PBE run on Hf2PdSi [Amm2] finished: net magnetization = 0.00 μ_B/atom
r2SCAN run on AuIn3 [Pm-3m, cubic] finished: net magnetization = 0.00 μ_B/atom
r2SCAN run on Hf2Zr [Pmmm, orthorhombic] finished: net magnetization = 0.00 μ_B/atom
r2SCAN+D4 run on (SOCl2)2(Cl2) [P21/c, monoclinic] finished: net magnetization = 0.00 μ_B/atom
r2SCAN+rVV10 run on Cu2PtCl6 [R-3, rhombohedral] finished: net magnetization = 0.00 μ_B/atom
PBE run on LiLuSi2O6 [C2/c, monoclinic] finished: net magnetization = 0.00 μ_B/atom
r2SCAN+rVV10 run on Cs2RbBr3 [P4/mmm, tetragonal] finished: net magnetization = 0.00 μ_B/atom
r2SCAN run on Y2Ni3Rh [R-3m] finished: net magnetization = 0.00 μ_B/atom
r2SCAN+D3 run on MgV3O6 [P-1, triclinic] (remark: the magnetic order is undecided) finished: net magnetization = 0.00 μ_B/atom
r2SCAN run on YPd2 [Imma, orthorhombic] finished: net magnetization = 0.00 μ_B/atom
PBE run on LaCo2Ga [Pmma] finished: net magnetization = 0.46 μ_B/atom
r2SCAN run on K2Ca3Ge8 [P1, triclinic] finished: net magnetization = 0.00 μ_B/atom